First-principles data

Within WC, tetragonal NbZn in P4/mmm, no. 123 is found to have an average volume per atom of 15.4 A^3/atom.
monoclinic ordered In$_{0.25}$Ga$_{0.75}$Sb in Pm, no. 6 was studied in r²SCAN, where its E$_{form}$ equals -0.21 eV per atom.
Within GGA-PBEsol, tetragonal Ba$_2$SrAg in P4/mmm, no. 123 is found to have a K$_0$ of 16 GPa.
Within optB88-vdW, tetragonal ZrAgAl$_2$ in P4/mmm, no. 123 is found to have a lowest zone-center optical phonon frequency (negative if imaginary) of 96.71 cm^-1.
Within GGA-PBEsol, orthorhombic ZrPdSi in Pnma, no. 62 (remark: without LO-TO splitting) is found to have a highest-frequency Γ mode without LO–TO splitting of 367 cm^-1.
Within PET-OMAD-S (machine-learned potential), trigonal Al$_6$N$_5$P in P31m, no. 157 (remark: without LO-TO splitting) is found to have a highest-frequency Γ mode without LO–TO splitting of 719 cm^-1.
Within MACE-MPA-0 (machine-learned potential), tetragonal Sr$_4$PbTe$_5$ in I4/m, no. 87 is found to have an E$_{form}$ of -1.50 eV per atom.
Within vdW-DF2, In4AlN5 in I-4m2 is found to have an average volume per atom of 15.7 A^3/atom.
Within r²SCAN, rhombohedral PbSn$_4$S$_5$ in R$\bar{3}$m, no. 166 is found to have a lowest zone-center optical phonon frequency (negative if imaginary) of -71.38 cm^-1.
Within MACE-MPA-0 (machine-learned potential), rhombohedral Bi$_2$ScAlO$_6$ in R3, no. 146 is found to have a modulus of rigidity (Hill average) of 50.65 GPa, a Hill-averaged Young's modulus of 128.7 GPa, an ω$_{max}$(Γ) of the simulation cell of 649.1 cm^-1, a mixing energy relative to BiAlO$_3$ and BiScO$_3$ in the R3c structure of 11.15 meV/atom, a Poisson's ratio (Voigt–Reuss–Hill average) of 0.271 and a longitudinal wave velocity of the polycrystalline aggregate of 4.629 km s⁻¹.
Within MACE-MPA-0 (machine-learned potential), monoclinic ordered Sr$_{0.5}$Ca$_{0.5}$O$_2$ in C2, no. 5 is found to have a modulus of rigidity (Hill average) of 36.27 GPa, a Hill-averaged Young's modulus of 95.34 GPa, a Poisson's ratio (Voigt–Reuss–Hill average) of 0.314, a longitudinal wave velocity of the polycrystalline aggregate of 6.019 km s⁻¹, a transverse elastic wave velocity in the polycrystal of 3.132 km s⁻¹ and a Debye temperature from elastic constants of 429.4 K.
tetragonal Li$_2$BaTiO$_4$ in I$\bar{4}$2m, no. 121 (under uniaxial strain of +1.5% in the [001] direction) was studied in r²SCAN, where its a-axis length equals 5.420 Å, its lattice parameter c equals 7.293 Å, its D$_{calc}$ equals 4.078 g/cm^3, its average nearest-neighbour interatomic distance equals 1.994 Å, its shortest O–neighbor distance in the first coordination shell equals 1.827 Å and its maximum distance from O to its first-shell neighbors equals 1.827 Å.
Within r²SCAN, tetragonal BeLiVO$_4$ in I$\bar{4}$, no. 82 is found to have an a-axis length of 4.492 Å, a lattice parameter c of 7.630 Å, a D$_{calc}$ of 2.824 g/cm^3, an average nearest-neighbour interatomic distance of 1.696 Å, a shortest Li–neighbor distance in the first coordination shell of 2.035 Å and a maximum distance from Li to its first-shell neighbors of 2.035 Å.
Within r²SCAN, rhombohedral Ba$_2$AgAs in R$\bar{3}$m, no. 166 is found to have a K$_0$ of 22 GPa.
Within r²SCAN, rhombohedral HfCoNiSi$_3$ in R3m, no. 160 (P = 2 GPa) is found to have an average volume per atom of 14.3 A^3/atom.
LaTaO4 in I41/amd was studied in r²SCAN, where its lowest zone-center optical phonon frequency (negative if imaginary) equals 80.59 cm^-1.
tetragonal Y$_2$RuMg in P4/mmm, no. 123 was studied in MACE-MPA-0 (machine-learned potential), where its modulus of rigidity (Hill average) equals 26.14 GPa, its Hill-averaged Young's modulus equals 64.67 GPa, its single-crystal elastic constant C11 equals 106.2 GPa, its single-crystal elastic constant C12 equals 28.27 GPa, its single-crystal elastic constant C13 equals 29.95 GPa and its single-crystal elastic constant C33 equals 35.60 GPa.
Within PET-MAD-S 1.6+D3(BJ) (machine-learned potential), trigonal AsSeCl in P3m1, no. 156 (remark: without LO-TO splitting) is found to have a highest-frequency Γ mode without LO–TO splitting of 279 cm^-1.
Within SCAN+rVV10, orthorhombic SnS$_2$ (tin disulfide) in Ibam, no. 72 is found to have a calculated minimum direct band gap of 2.370 eV. Measurements on SnS2 (CdI2 type, P-3m1) find a smallest direct gap of 2.88 eV (single crystal, forbidden direct transitions, optical absorption).
tetragonal Cs$_2$MgSiS$_4$ in I$\bar{4}$2m, no. 121 was studied in HSE (remark: without LO-TO splitting), where its highest-frequency Γ mode without LO–TO splitting equals 514 cm^-1.
AlAsO4 in I-4 (+3% biaxial strain in the (001) plane) was studied in r²SCAN, where its strain energy equals 2.330 meV/atom and its average in-plane normal stress (+ tensile, − compressive) equals 1.010 GPa.
Within PET-OMAD-S+D3(BJ) (machine-learned potential), monoclinic Br$_2$ICl in C2/m, no. 12 is found to have a modulus of rigidity (Hill average) of 10.84 GPa, a Hill-averaged Young's modulus of 26.14 GPa, an ω$_{max}$(Γ) of the simulation cell of 279.0 cm^-1, a mixing energy relative to BrCl and BrI in the Cmcm structure of -17.46 meV/atom and a Poisson's ratio (Voigt–Reuss–Hill average) of 0.205.
orthorhombic CsTlTaSI$_5$ in Imm2, no. 44 was studied in HSE (remark: doubtful: the cell and its end members may not have kept one structure), where its mixing energy relative to Cs$_2$TaSI$_5$ and Tl$_2$TaSI$_5$ in the I4mm structure equals 0.025 meV/atom.
Within HSE, monoclinic SrMgCdInSn in C2, no. 5 is found to have a calculated E$_g$ of 0.00 eV.
Within r2SCAN+SOC, orthorhombic TiRuAl$_4$ in Cmmm, no. 65 is found to have a mean density of states in a window of roughly ±0.2 eV centred on E$_F$ of 0.356 states/eV per atom.
Within WC, hexagonal CaAg$_2$Ga$_3$ in P6/mmm, no. 191 (same cell size and shape as CaCu$_2$Ga$_3$) is found to have a mean density of states in a window of roughly ±0.2 eV centred on E$_F$ of 0.235 states/eV per atom.
Within optPBE-vdW, Ca3SSe2 in P-3m1 is found to have a m$_e$* of 0.42 m_e.
Within HSE, tetragonal TaZn$_6$Al in P4/mmm, no. 123 is found to have a mean density of states in a window of roughly ±0.2 eV centred on E$_F$ of 0.342 states/eV per atom.
Within r²SCAN, orthorhombic ordered AlP$_{0.2}$As$_{0.6}$Sb$_{0.2}$ in Imm2, no. 44 (remark: without LO-TO splitting) is found to have a highest-frequency Γ mode without LO–TO splitting of 423 cm^-1.
Zr4AgZn in P4/mmm was studied in HSE, where its calculated E$_g$ equals 0.00 eV.
Within r2SCAN+rVV10, triclinic ordered BiClI$_{1.5}$Br$_{0.5}$ in P1, no. 1 (remark: doubtful: it includes the strain energy of another functional's geometry) is found to have an E$_{form}$ of -0.96 eV per atom.
KVI3 in P63/mmc was studied in GGA-PBEsol (remark: not the ground state), where its single-crystal elastic constant C11 equals 27.00 GPa, its single-crystal elastic constant C12 equals 11.39 GPa, its single-crystal elastic constant C13 equals 7.01 GPa, its single-crystal elastic constant C33 equals 28.49 GPa, its single-crystal elastic constant C44 equals -4.40 GPa and its max. atomic spin moment m$_s$ equals 2.693 μ_B.